Computed values

Q: What does r2SCAN+rVV10 give for polar orthorhombic (Pca21) Hf0.5Zr0.5O2 with Ti on 6.25% of the cation sites ((111) film at +3% biaxial strain, one quasi-random Hf15Zr15Ti2O64 cell, uniform polarization reversal with oxygen crossing the cation planes, through Pbcm) (remark: not checked against measurements)?
A: The transition-state energy for polarization switching, relative to the initial polar state is 176.8 meV per formula unit, the E_reversed − E_initial (dopants fixed in place) is 6.1 meV per formula unit, the ½ΔP on switching, c-axis component is 79.3 μC/cm2 and the out-of-plane spontaneous polarization is 44.8 μC/cm2.

Q: What does r2SCAN+rVV10 give for polar orthorhombic (Pca21) HfO2 with Ti on 6.25% of the cation sites ((001) film at -3% biaxial strain, one quasi-random Hf30Ti2O64 cell, uniform polarization reversal with oxygen crossing the cation planes, through Pbcm) (remark: not checked against measurements)?
A: The transition-state energy for polarization switching, relative to the initial polar state is 108.6 meV per formula unit, the E_reversed − E_initial (dopants fixed in place) is 0.1 meV per formula unit and the ½ΔP on switching, c-axis component is 65.3 μC/cm2.

Task: estimate the r2SCAN result for wurtzite-structure Al0.67Sc0.33N with 2.08% of its cation sites occupied by Y (0 GPa, one Al31Sc16YN48 quasirandom supercell, lowest of the unconstrained ferroelectric switching paths found, 48 formula units) (remark: not checked against measurements).
Answer: transition-state energy for polarization switching, relative to the initial polar state 61.4 meV per formula unit

Task: estimate the r2SCAN result for wurtzite AlN with Ca on 4.17% of the cation sites and Si on 4.17% of the cation sites (stress-free, one quasi-random Al44Ca2Si2N48 cell, uniform polarization reversal through the layered hexagonal structure) (remark: not checked against measurements).
Answer: transition-state energy for polarization switching, relative to the initial polar state 257.4 meV per formula unit, E_reversed − E_initial (dopants fixed in place) 2.5 meV per formula unit and ½ΔP on switching, c-axis component 133.4 μC/cm2

Task: estimate the r2SCAN result for wurtzite-structure GaN with 8.33% of its cation sites occupied by Lu (biaxially strained (+3%) (0001) film, single Ga44Lu4N48 SQS, coherent polarization reversal through the layered hexagonal phase) (remark: not checked against measurements).
Answer: transition-state energy for polarization switching, relative to the initial polar state 378.1 meV per formula unit, E_reversed − E_initial (dopants fixed in place) 0.1 meV per formula unit and ½ΔP on switching, c-axis component 116.7 μC/cm2

Q: What does PBEsol give for the polar Pca2₁ phase of HfO2 with 12.5 cat.% Dy and compensating vacancies on 3.12% of O sites (stress-free, one SQS (Hf28Dy4O62), homogeneous switching, polar layers become spacers and spacers become polar) (remark: not checked against measurements)?
A: The transition-state energy for polarization switching, relative to the initial polar state is 47.1 meV per formula unit, the E_reversed − E_initial (dopants fixed in place) is 41.7 meV per formula unit and the ½ΔP on switching, c-axis component is 42.6 μC/cm2.

Q: What does r2SCAN give for wurtzite-structure Al0.75Sc0.25N with 16.7% of its cation sites occupied by Gd (0 GPa, one Al28Sc12Gd8N48 quasirandom supercell, lowest of the unconstrained ferroelectric switching paths found, 48 formula units) (remark: not checked against measurements)?
A: The transition-state energy for polarization switching, relative to the initial polar state is 46.4 meV per formula unit.

Q: What does r2SCAN+rVV10 give for polar orthorhombic (Pca21) ZrO2 with Al on 6.25% of the cation sites, compensating vacancies on 1.56% of the O sites and uncompensated vacancies on 3.12% of the O sites (stress-free, one quasi-random Zr30Al2O61 cell, uniform polarization reversal with oxygen crossing the cation planes, through Pbcm) (remark: not checked against measurements)?
A: The transition-state energy for polarization switching, relative to the initial polar state is 139.1 meV per formula unit, the E_reversed − E_initial (dopants fixed in place) is 57.7 meV per formula unit and the ½ΔP on switching, c-axis component is 71.0 μC/cm2.

Q: What does LDA give for wurtzite-structure AlN with 8.33% of its cation sites occupied by In (biaxially strained (-1%) (0001) film, single Al44In4N48 SQS, coherent polarization reversal through the layered hexagonal phase) (remark: not checked against measurements)?
A: The transition-state energy for polarization switching, relative to the initial polar state is 532.4 meV per formula unit, the E_reversed − E_initial (dopants fixed in place) is 0.0 meV per formula unit and the ½ΔP on switching, c-axis component is 138.9 μC/cm2.

Q: What does HSE06 on r2SCAN+rVV10 geometries give for polar orthorhombic (Pca21) Hf0.5Zr0.5O2 with La on 3.12% of the cation sites, Al on 3.12% of the cation sites and compensating vacancies on 1.56% of the O sites (stress-free, one quasi-random Hf15Zr15LaAlO63 cell, uniform polarization reversal with the polar and spacer layers swapping roles) (remark: not checked against measurements; the band's highest image may be no saddle; may be too low, as this method's own top may lie elsewhere; another path to the same state is lower)?
A: The transition-state energy for polarization switching, relative to the initial polar state is 35.2 meV per formula unit.

Q: What does PBEsol give for wurtzite-structure AlN with 16.7% of its cation sites occupied by Y (biaxially strained (+1%) (0001) film, single Al40Y8N48 SQS, coherent polarization reversal through the layered hexagonal phase) (remark: not checked against measurements)?
A: The transition-state energy for polarization switching, relative to the initial polar state is 292.7 meV per formula unit and the E_reversed − E_initial (dopants fixed in place) is 3.5 meV per formula unit.

Task: estimate the r2SCAN+rVV10 result for ZrO2 (polar orthorhombic, No. 29) doped with Y and Ta on 12.5% and 12.5% of the cation sites respectively (0 GPa, one Zr24Y4Ta4O64 quasirandom supercell, spatially uniform +P to −P switching, cross-plane oxygen motion through Pbcm) (remark: not checked against measurements).
Answer: transition-state energy for polarization switching, relative to the initial polar state 124.4 meV per formula unit, E_reversed − E_initial (dopants fixed in place) 0.0 meV per formula unit and ½ΔP on switching, c-axis component 67.2 μC/cm2